DFT results

PBEsol+DMFT predicts that MnNi6Al (P4/mmm) has a computed VBM–CBM gap of 0.0 eV.
HSE06 hybrid DFT gives ordered CeSeBr0.5Cl0.5 (P-4m2) (remark: doubtful) a computed VBM–CBM gap of 1.3 eV.
DD-r2SCANH gives AsOF (P21) (P21 before optimization) a computed VBM–CBM gap of 6.6 eV.
r2SCAN meta-GGA gives Y2Co4Si3P (P4mm) (-1% uniaxial strain along [110]) a computed VBM–CBM gap of 0.0 eV.
DFT-LDA gives Hf6MnAsP (P-6) (NSP calculation) a computed VBM–CBM gap of 0.0 eV.
HSE06 hybrid DFT gives BaZnO2 (P3121) (uniaxial strain ε = -1% along [0001]) a computed VBM–CBM gap of 4.0 eV.
r2SCAN meta-GGA predicts that Mg2Ag3PdAl4 (P1) (+1.6% uniaxial strain along [100]) has a computed VBM–CBM gap of 0.0 eV.
PBEsol+DMFT predicts that Sr2CuPd3P4 (P-4m2) (using the Sr2CuNi3P4 cell parameters) has a computed VBM–CBM gap of 0.0 eV.
HSE12s predicts that Sc2Al3BN6 (R3) (using the Ga2Al3BN6 cell parameters) has a computed VBM–CBM gap of 4.9 eV.
DFT-LDA gives Zn4NiCuGa2 (P4/mmm) a computed VBM–CBM gap of 0.0 eV.
OFR2 predicts that Nb6MnMg (Pm-3) has a computed VBM–CBM gap of 0.0 eV.
MN12-SX predicts that In2SSe2 (I41md) (at 2 GPa) has a computed VBM–CBM gap of 2.0 eV.